First-principles data

hexagonal lanthanum oxide, palladium interstitial migration, path: the lowest for long-range travel within one plane, charge +2
functional: PBEsol
remark: a rival form or path lies close; not checked against measurements
volume of migration, defined as +∂Em/∂p: 7.9 Å^3
dE_m/dε for in-plane biaxial strain, (001) plane (ε > 0 in tension): 65 meV/%
minimum strain derivative of the migration barrier over orientations, uniaxial stress along [100] (tensile strain positive): -23 meV/%
highest change in migration barrier per unit tensile strain over all orientations, uniaxial stress along [100]: 43 meV/%

boron nitride (BN) (F-43m, cubic), oxygen–vacancy pair moving on the nitrogen sublattice, path: the lowest for long-range travel, charge +2
functional: r2SCAN
remark: the pair may not be bound; a rival form or path lies close; not checked against measurements
volume of migration, defined as +∂Em/∂p: 5.5 Å^3
minimum ∂Em/∂ε_biax over orientations, (001) plane, tensile strain positive: -400 meV/%
highest slope of migration energy vs. tensile biaxial strain in the (001) plane among hop orientations: 26 meV/%
minimum strain derivative of the migration barrier over orientations, uniaxial stress along [110] (tensile strain positive): -218 meV/%
highest change in migration barrier per unit tensile strain over all orientations, uniaxial stress along [110]: 155 meV/%

bromellite (beryllium oxide), copper interstitial migration, path: the lowest for long-range travel within one plane, charge 0
functional: HSE06
remark: a rival form or path lies close; not checked against measurements
volume of migration, defined as +∂Em/∂p: 1.1 Å^3

cubic boron arsenide, silicon interstitial migration, path: the lowest for long-range travel, charge 0
functional: r2SCAN
remark: a rival form or path lies close; not checked against measurements
volume of migration, defined as +∂Em/∂p: -2.3 Å^3
minimum ∂Em/∂ε_biax over orientations, (001) plane, tensile strain positive: -19 meV/%
highest slope of migration energy vs. tensile biaxial strain in the (001) plane among hop orientations: 132 meV/%
minimum strain derivative of the migration barrier over orientations, uniaxial stress along [110] (tensile strain positive): -105 meV/%
highest change in migration barrier per unit tensile strain over all orientations, uniaxial stress along [110]: 96 meV/%

zinc-blende ZnS, indium–vacancy pair moving on the zinc sublattice, path: the lowest for long-range travel, charge -1
functional: HSE06
remark: a rival form or path lies close; not checked against measurements
volume of migration, defined as +∂Em/∂p: 3.3 Å^3
minimum ∂Em/∂ε_biax over orientations, (001) plane, tensile strain positive: -43 meV/%
highest slope of migration energy vs. tensile biaxial strain in the (001) plane among hop orientations: 47 meV/%
minimum strain derivative of the migration barrier over orientations, uniaxial stress along [110] (tensile strain positive): -24 meV/%
highest change in migration barrier per unit tensile strain over all orientations, uniaxial stress along [110]: 44 meV/%

rutile germanium dioxide (P42/mnm, tetragonal), chromium interstitial migration, path: the lowest for long-range travel along one line, charge +3
functional: r2SCAN
remark: a rival form or path lies close; not checked against measurements
volume of migration, defined as +∂Em/∂p: 0.7 Å^3

zinc-blende InP (F-43m), Sb migration by the interstitial mechanism, path: the lowest for long-range travel, charge +3
functional: HSE06
remark: a rival form or path lies close; the same calculation in r2SCAN missed its lab check
volume of migration, defined as +∂Em/∂p: -2.9 Å^3
minimum ∂Em/∂ε_biax over orientations, (001) plane, tensile strain positive: -7 meV/%
highest slope of migration energy vs. tensile biaxial strain in the (001) plane among hop orientations: 49 meV/%
minimum strain derivative of the migration barrier over orientations, uniaxial stress along [110] (tensile strain positive): -43 meV/%
highest change in migration barrier per unit tensile strain over all orientations, uniaxial stress along [110]: 55 meV/%

hafnon (hafnium silicate), antimony interstitial migration, path: the lowest for long-range travel along one line, charge -1
functional: PBEsol
remark: a rival form or path lies close; not checked against measurements
volume of migration, defined as +∂Em/∂p: 0.7 Å^3
dE_m/dε for in-plane biaxial strain, (001) plane (ε > 0 in tension): -118 meV/%
strain derivative of the migration barrier for uniaxial stress along [100] (tensile strain positive): -56 meV/%

cubic zirconium nitride, indium–vacancy pair moving on the zirconium sublattice, path: the lowest for long-range travel
functional: RPBE
remark: a rival form or path lies close; not checked against measurements
volume of migration, defined as +∂Em/∂p: 8.9 Å^3
minimum ∂Em/∂ε_biax over orientations, (001) plane, tensile strain positive: -255 meV/%
highest slope of migration energy vs. tensile biaxial strain in the (001) plane among hop orientations: -182 meV/%
minimum strain derivative of the migration barrier over orientations, uniaxial stress along [100] (tensile strain positive): -105 meV/%
highest change in migration barrier per unit tensile strain over all orientations, uniaxial stress along [100]: -45 meV/%

anatase TiO2 (I41/amd), Ca migration by the interstitial mechanism, path: the lowest for long-range travel, charge +2
functional: r2SCAN
remark: a rival form or path lies close; not checked against measurements
volume of migration, defined as +∂Em/∂p: 3.6 Å^3
dE_m/dε for in-plane biaxial strain, (001) plane (ε > 0 in tension): -21 meV/%
minimum strain derivative of the migration barrier over orientations, uniaxial stress along [100] (tensile strain positive): -179 meV/%
highest change in migration barrier per unit tensile strain over all orientations, uniaxial stress along [100]: 162 meV/%

WC-type tantalum nitride, carbon–vacancy pair moving on the nitrogen sublattice, path: the lowest for long-range travel within one plane
functional: r2SCAN
remark: a rival form or path lies close; not checked against measurements
volume of migration, defined as +∂Em/∂p: 2.4 Å^3
dE_m/dε for in-plane biaxial strain, (001) plane (ε > 0 in tension): -226 meV/%
minimum strain derivative of the migration barrier over orientations, uniaxial stress along [100] (tensile strain positive): -145 meV/%
highest change in migration barrier per unit tensile strain over all orientations, uniaxial stress along [100]: -12 meV/%